At the MACE-MPA-0 (machine-learned potential) level, GeSnO3 in No. 160 shows a Voigt–Reuss–Hill shear modulus of 39.20 GPa, a Young's modulus (Voigt–Reuss–Hill average) of 102.7 GPa, an elastic constant C11 of 187.8 GPa, an elastic constant C12 of 98.18 GPa, an elastic constant C13 of 42.18 GPa and an elastic constant C33 of 115.2 GPa.
According to PET-OMat-S (machine-learned potential), WNi8 in I4/mmm has a Voigt–Reuss–Hill shear modulus of 92.80 GPa, a Young's modulus (Voigt–Reuss–Hill average) of 243.3 GPa, an elastic constant C11 of 367.6 GPa, an elastic constant C12 of 96.38 GPa, an elastic constant C13 of 177.3 GPa and an elastic constant C33 of 289.5 GPa.
At the SevenNet-0 (machine-learned potential) level, NbNiMo4 in No. 65 shows a Voigt–Reuss–Hill shear modulus of 45.13 GPa, a Young's modulus (Voigt–Reuss–Hill average) of 126.2 GPa, an isotropic Poisson ratio (VRH) of 0.398, a longitudinal wave speed cL in a polycrystal of 5.291 km s⁻¹, a transverse elastic wave velocity in the polycrystal of 2.179 km s⁻¹ and an elastic Debye temperature θD of 293.9 K.
At the r2SCAN level, Hg4S2SeTe in No. 115 shows a Voigt–Reuss–Hill shear modulus of 8.61 GPa, a Young's modulus (Voigt–Reuss–Hill average) of 24.43 GPa, an elastic constant C11 of 75.46 GPa, an elastic constant C12 of 32.08 GPa, an elastic constant C13 of 45.15 GPa and an elastic constant C33 of 59.21 GPa.
According to GFN1-xTB (tight binding), zinc-blende Sn0.5Ge0.5 has a Voigt–Reuss–Hill shear modulus of 22.94 GPa, a Young's modulus (Voigt–Reuss–Hill average) of 61.58 GPa, an isotropic Poisson ratio (VRH) of 0.342, a Vickers hardness HV from an empirical formula of 3.464 GPa, a longitudinal wave speed cL in a polycrystal of 4.126 km s⁻¹ and a transverse elastic wave velocity in the polycrystal of 2.021 km s⁻¹.
At the PBEsol level, cubic antiperovskite Sr3SiO in No. 221 shows a Voigt–Reuss–Hill shear modulus of 41.18 GPa, a Young's modulus (Voigt–Reuss–Hill average) of 97.96 GPa, an elastic constant C11 of 111.6 GPa, an elastic constant C12 of 23.04 GPa, an elastic constant C44 of 39.24 GPa and an isotropic Poisson ratio (VRH) of 0.189.
At the PET-OMat-S (machine-learned potential) level, CoNi4Cu3 in No. 65 shows a Voigt–Reuss–Hill shear modulus of 73.23 GPa, a Young's modulus (Voigt–Reuss–Hill average) of 193.4 GPa, an isotropic Poisson ratio (VRH) of 0.321, a longitudinal wave speed cL in a polycrystal of 5.539 km s⁻¹, a transverse elastic wave velocity in the polycrystal of 2.847 km s⁻¹ and an elastic Debye temperature θD of 425.2 K.
In experiments on NbB2 (P6/mmm), the Young's modulus is 637 GPa (298 K). According to PET-OMat-S (machine-learned potential), hexagonal niobium diboride has a Voigt–Reuss–Hill shear modulus of 203.0 GPa, a Young's modulus (Voigt–Reuss–Hill average) of 484.3 GPa, an elastic constant C11 of 563.9 GPa, an elastic constant C12 of 87.63 GPa, an elastic constant C13 of 165.8 GPa and an elastic constant C33 of 407.5 GPa.
According to MACE-MPA-0 (machine-learned potential), Ru2Ni in No. 62 has a Voigt–Reuss–Hill shear modulus of 129.2 GPa, a Young's modulus (Voigt–Reuss–Hill average) of 333.2 GPa, an isotropic Poisson ratio (VRH) of 0.289, a longitudinal wave speed cL in a polycrystal of 6.272 km s⁻¹, a transverse elastic wave velocity in the polycrystal of 3.416 km s⁻¹ and an elastic Debye temperature θD of 482.0 K.
At the PET-OMat-S (machine-learned potential) level, SrBiFeSnO6 in No. 146 (cell parameters taken from SrBiFeTiO6) shows a Voigt–Reuss–Hill shear modulus of 67.12 GPa, a Young's modulus (Voigt–Reuss–Hill average) of 176.1 GPa, an elastic constant C11 of 269.1 GPa, an elastic constant C12 of 145.6 GPa, an elastic constant C13 of 93.62 GPa and an elastic constant C33 of 219.9 GPa.
According to N12, KGa6 in No. 221 has a Voigt–Reuss–Hill shear modulus of 9.40 GPa, a Young's modulus (Voigt–Reuss–Hill average) of 25.66 GPa, an elastic constant C11 of 78.81 GPa, an elastic constant C12 of 8.17 GPa, an elastic constant C44 of 2.12 GPa and an isotropic Poisson ratio (VRH) of 0.365.
According to MACE-MPA-0 (machine-learned potential), Ti6IrCo in No. 139 has a Voigt–Reuss–Hill shear modulus of 54.19 GPa, a Young's modulus (Voigt–Reuss–Hill average) of 145.2 GPa, an elastic constant C11 of 213.3 GPa, an elastic constant C12 of 122.3 GPa, an elastic constant C13 of 123.7 GPa and an elastic constant C33 of 194.1 GPa.
According to PET-OMat-S (machine-learned potential), Ag4MoTe4 in No. 121 has a Voigt–Reuss–Hill shear modulus of 8.84 GPa, a Young's modulus (Voigt–Reuss–Hill average) of 24.34 GPa, an elastic constant C11 of 41.33 GPa, an elastic constant C12 of 27.99 GPa, an elastic constant C13 of 28.62 GPa and an elastic constant C33 of 42.62 GPa.
According to PET-OMat-S (machine-learned potential), CrRu2ZnCd in No. 59 has a Voigt–Reuss–Hill shear modulus of 35.56 GPa, a Young's modulus (Voigt–Reuss–Hill average) of 96.04 GPa, an isotropic Poisson ratio (VRH) of 0.350, a longitudinal wave speed cL in a polycrystal of 4.049 km s⁻¹, a transverse elastic wave velocity in the polycrystal of 1.943 km s⁻¹ and an elastic Debye temperature θD of 262.4 K.
According to PET-MAD-S 1.6 (machine-learned potential), Ca4N2BrI in No. 166 has a Voigt–Reuss–Hill shear modulus of 39.10 GPa, a Young's modulus (Voigt–Reuss–Hill average) of 94.94 GPa, an elastic constant C11 of 120.7 GPa, an elastic constant C12 of 35.32 GPa, an elastic constant C13 of 21.38 GPa and an elastic constant C33 of 104.0 GPa.
At the PBEsol level, Be2Si2P3Sb in C2 shows a Voigt–Reuss–Hill shear modulus of 60.77 GPa, a Young's modulus (Voigt–Reuss–Hill average) of 147.8 GPa, an isotropic Poisson ratio (VRH) of 0.216, a longitudinal wave speed cL in a polycrystal of 7.136 km s⁻¹ and a transverse elastic wave velocity in the polycrystal of 4.296 km s⁻¹.
At the PET-MAD-S 1.6 (machine-learned potential) level, Ti5Mg3 in Cmmm shows a Voigt–Reuss–Hill shear modulus of 34.86 GPa, a Young's modulus (Voigt–Reuss–Hill average) of 90.88 GPa, an isotropic Poisson ratio (VRH) of 0.303, a longitudinal wave speed cL in a polycrystal of 5.945 km s⁻¹, a transverse elastic wave velocity in the polycrystal of 3.158 km s⁻¹ and an elastic Debye temperature θD of 396.9 K.
At the LDA level, CaI2 (calcium iodide) in No. 62 shows a Voigt–Reuss–Hill shear modulus of 8.07 GPa, a Young's modulus (Voigt–Reuss–Hill average) of 21.46 GPa, an isotropic Poisson ratio (VRH) of 0.330, a longitudinal wave speed cL in a polycrystal of 2.692 km s⁻¹, a transverse elastic wave velocity in the polycrystal of 1.357 km s⁻¹ and an elastic Debye temperature θD of 135.8 K.
At the PET-MAD-S 1.6 (machine-learned potential) level, Cd6BeS3Te4 in No. 160 shows a Voigt–Reuss–Hill shear modulus of 16.57 GPa, a Young's modulus (Voigt–Reuss–Hill average) of 44.53 GPa, an elastic constant C11 of 71.38 GPa, an elastic constant C12 of 34.65 GPa, an elastic constant C13 of 32.14 GPa and an elastic constant C33 of 87.64 GPa.
At the PET-OMat-S (machine-learned potential) level, La3RuIn in No. 69 shows a Voigt–Reuss–Hill shear modulus of 13.72 GPa, a Young's modulus (Voigt–Reuss–Hill average) of 37.28 GPa, an isotropic Poisson ratio (VRH) of 0.359, a longitudinal wave speed cL in a polycrystal of 2.933 km s⁻¹, a transverse elastic wave velocity in the polycrystal of 1.376 km s⁻¹ and an elastic Debye temperature θD of 150.1 K.
At the PET-OMat-S (machine-learned potential) level, Rb2NiBrCl2I in No. 38 shows a Voigt–Reuss–Hill shear modulus of 5.96 GPa, a Young's modulus (Voigt–Reuss–Hill average) of 14.81 GPa, an isotropic Poisson ratio (VRH) of 0.243, a longitudinal wave speed cL in a polycrystal of 2.312 km s⁻¹, a transverse elastic wave velocity in the polycrystal of 1.347 km s⁻¹ and an elastic Debye temperature θD of 133.9 K.
At the r2SCAN level, Cs2BaCd2Se4 in No. 12 shows a Voigt–Reuss–Hill shear modulus of 11.77 GPa, a Young's modulus (Voigt–Reuss–Hill average) of 29.56 GPa, an isotropic Poisson ratio (VRH) of 0.256, a longitudinal wave speed cL in a polycrystal of 2.718 km s⁻¹ and a transverse elastic wave velocity in the polycrystal of 1.558 km s⁻¹.
At the PET-MAD-S 1.6 (machine-learned potential) level, CaCu2SiSe3Te in No. 38 (Cm site ordering, fraction of unlike pairs = 41%) shows a Voigt–Reuss–Hill shear modulus of 17.83 GPa, a Young's modulus (Voigt–Reuss–Hill average) of 48.19 GPa, a highest Γ-point phonon frequency of the simulation cell of 424.5 cm^-1, an energy measured from that of the Cm ordering with an unlike-pair fraction of 54% of 7.881 meV per atom, an isotropic Poisson ratio (VRH) of 0.351 and a longitudinal wave speed cL in a polycrystal of 4.030 km s⁻¹.
According to PET-OMat-S (machine-learned potential), CuNiAl in No. 156 has a Voigt–Reuss–Hill shear modulus of 52.87 GPa, a Young's modulus (Voigt–Reuss–Hill average) of 140.0 GPa, an elastic constant C11 of 191.4 GPa, an elastic constant C12 of 98.38 GPa, an elastic constant C13 of 92.02 GPa and an elastic constant C33 of 247.5 GPa.